Calculated properties

a single Hf adatom on bare TaC(100) was studied in transition-state theory on RPBE with r²SCAN+rVV10's prefactor (remark: the same calculation in r2SCAN+rVV10 missed its lab check on barriers; only a scale, as the barrier is under 3 kT), where its hopping rate per path in the easiest direction at 100 °C equals 4.6e+10 s⁻¹, its hopping rate per path in the easiest direction at 250 °C equals 1.1e+11 s⁻¹ and its hopping rate per path in the easiest direction at 400 °C equals 1.7e+11 s⁻¹.
a S monomer on bare InAs(110) was studied in transition-state theory on rev-vdW-DF2 with r²SCAN+rVV10's prefactor (remark: the same calculation in r2SCAN+rVV10 missed its lab check on barriers), where its hopping rate per path in the easiest direction at 25 °C equals 0.13 s⁻¹, its hopping rate per path in the easiest direction at 100 °C equals 75 s⁻¹, its hopping rate per path in the easiest direction at 250 °C equals 110000 s⁻¹ and its hopping rate per path in the easiest direction at 400 °C equals 6.2e+06 s⁻¹.
Within transition-state theory on PBEsol with r²SCAN+rVV10's prefactor, an adsorbed Ti monomer on Ir(111) stretched biaxially by 1.5% (remark: not checked against measurements) is found to have a hopping rate per path in the easiest direction at 25 °C of 96000 s⁻¹, a hopping rate per path in the easiest direction at 100 °C of 3.2e+06 s⁻¹, a hopping rate per path in the easiest direction at 250 °C of 1.7e+08 s⁻¹ and a hopping rate per path in the easiest direction at 400 °C of 1.6e+09 s⁻¹.
Within transition-state theory on PBEsol with r²SCAN+rVV10's prefactor, a single Co adatom on Mo(110) with Pt in a quarter of its top layer (remark: not checked against measurements; functionals disagree on its spin; the added element's arrangement is assumed) is found to have a hopping rate per path in the easiest direction at 25 °C of 0.10 s⁻¹, a hopping rate per path in the easiest direction at 100 °C of 59 s⁻¹, a hopping rate per path in the easiest direction at 250 °C of 84000 s⁻¹ and a hopping rate per path in the easiest direction at 400 °C of 4.7e+06 s⁻¹.
Within transition-state theory on RPBE with PBEsol's prefactor, a single cobalt adatom on Cu(100) whose surface layer is a quarter Ru (remark: not checked against measurements; a lower route may have been missed; the slab's magnetism may be an artefact; the added element's arrangement is assumed) is found to have a hopping rate per path in the easiest direction at 25 °C of 5e-05 s⁻¹, a hopping rate per path in the easiest direction at 100 °C of 0.13 s⁻¹, a hopping rate per path in the easiest direction at 250 °C of 990 s⁻¹ and a hopping rate per path in the easiest direction at 400 °C of 140000 s⁻¹.
a single molybdenum adatom on Al(111) whose surface layer is a quarter Pb was studied in transition-state theory on PBEsol (remark: not checked against measurements; the adatom is metastable, as it's lower once it enters or rearranges the surface; functionals disagree on its spin; the added element's arrangement is assumed; the prefactor is assumed, and may be tenfold off), where its hopping rate per path in the easiest direction at 25 °C equals 1.6 s⁻¹, its hopping rate per path in the easiest direction at 100 °C equals 700 s⁻¹, its hopping rate per path in the easiest direction at 250 °C equals 740000 s⁻¹ and its hopping rate per path in the easiest direction at 400 °C equals 3.8e+07 s⁻¹.
an adsorbed Ti monomer on W(110) stretched biaxially by 3% was studied in transition-state theory on PBEsol with r²SCAN+rVV10's prefactor (remark: not checked against measurements), where its hopping rate per path in the easiest direction at 25 °C equals 11000 s⁻¹, its hopping rate per path in the easiest direction at 100 °C equals 540000 s⁻¹, its hopping rate per path in the easiest direction at 250 °C equals 4.6e+07 s⁻¹ and its hopping rate per path in the easiest direction at 400 °C equals 5.4e+08 s⁻¹.
Within transition-state theory on r²SCAN+rVV10 with PBEsol's prefactor, a single Cu adatom on one layer of pseudomorphic Ru on Pt(111) (remark: not checked against measurements; the program warned about an electronic state; the slab's magnetism may be an artefact; the added element's arrangement is assumed) is found to have a hopping rate per path in the easiest direction at 25 °C of 2.4e+09 s⁻¹, a hopping rate per path in the easiest direction at 100 °C of 9.9e+09 s⁻¹, a hopping rate per path in the easiest direction at 250 °C of 4.9e+10 s⁻¹ and a hopping rate per path in the easiest direction at 400 °C of 1.2e+11 s⁻¹.
a lone Au ad-atom on Ni(100) was studied in transition-state theory on RPBE (remark: the same calculation in r2SCAN+rVV10 missed its lab check on barriers), where its hopping rate per path in the easiest direction at 25 °C equals 32000 s⁻¹, its hopping rate per path in the easiest direction at 100 °C equals 1.1e+06 s⁻¹, its hopping rate per path in the easiest direction at 250 °C equals 6.6e+07 s⁻¹ and its hopping rate per path in the easiest direction at 400 °C equals 6.3e+08 s⁻¹.
Within transition-state theory on RPBE with r²SCAN+rVV10's prefactor, a single Ni adatom on Ag(111) under 1.5% of biaxial tension (remark: not checked against measurements; only a scale, as the barrier is under 3 kT) is found to have a hopping rate per path in the easiest direction at 25 °C of 3.1e+11 s⁻¹, a hopping rate per path in the easiest direction at 100 °C of 4.6e+11 s⁻¹, a hopping rate per path in the easiest direction at 250 °C of 7e+11 s⁻¹ and a hopping rate per path in the easiest direction at 400 °C of 9e+11 s⁻¹.
a lone Sn ad-atom on Rh(111) was studied in transition-state theory on r²SCAN+rVV10 with PBEsol's prefactor (remark: this method missed its lab check on barriers; the slab's magnetism may be an artefact; only a scale, as the barrier is under 3 kT), where its hopping rate per path in the easiest direction at 250 °C equals 7.6e+10 s⁻¹ and its hopping rate per path in the easiest direction at 400 °C equals 1.5e+11 s⁻¹.
a single Y adatom on Ru(10-10) was studied in transition-state theory on PBEsol (remark: the same calculation in r2SCAN+rVV10 missed its lab check on barriers), where its hopping rate per path in the easiest direction at 25 °C equals 1.2e+10 s⁻¹ and its hopping rate per path in the easiest direction at 100 °C equals 2.9e+10 s⁻¹.
a single Pt adatom on Au(111) was studied in transition-state theory on r²SCAN+rVV10 (remark: this method missed its lab check on barriers), where its hopping rate per path in the easiest direction at 25 °C equals 3.3e+09 s⁻¹, its hopping rate per path in the easiest direction at 100 °C equals 1.2e+10 s⁻¹ and its hopping rate per path in the easiest direction at 250 °C equals 5.5e+10 s⁻¹.
a single Hf adatom on bare TiC(100) was studied in transition-state theory on RPBE with r²SCAN+rVV10's prefactor (remark: the same calculation in r2SCAN+rVV10 missed its lab check on barriers), where its hopping rate per path in the easiest direction at 25 °C equals 460 s⁻¹, its hopping rate per path in the easiest direction at 100 °C equals 53000 s⁻¹, its hopping rate per path in the easiest direction at 250 °C equals 1.2e+07 s⁻¹ and its hopping rate per path in the easiest direction at 400 °C equals 2.4e+08 s⁻¹.
Within transition-state theory on PBEsol, a lone H ad-atom on Hf(0001) (remark: the same calculation in r2SCAN+rVV10 missed its lab check on barriers) is found to have a hopping rate per path in the easiest direction at 25 °C of 3.8e+08 s⁻¹, a hopping rate per path in the easiest direction at 100 °C of 3.2e+09 s⁻¹, a hopping rate per path in the easiest direction at 250 °C of 3.8e+10 s⁻¹ and a hopping rate per path in the easiest direction at 400 °C of 1.5e+11 s⁻¹.
Within transition-state theory on PBEsol with r²SCAN+rVV10's prefactor, a single Co atom adsorbed on the pristine β-Si₃N₄(0001) surface (remark: the same calculation in r2SCAN+rVV10 missed its lab check on barriers; the adatom is metastable, as it's lower once it enters or rearranges the surface; the surface is metastable, as it has a lower form) is found to have a hopping rate per path in the easiest direction at 25 °C of 5.7e-17 s⁻¹, a hopping rate per path in the easiest direction at 100 °C of 3.6e-11 s⁻¹, a hopping rate per path in the easiest direction at 250 °C of 0.00015 s⁻¹ and a hopping rate per path in the easiest direction at 400 °C of 0.70 s⁻¹.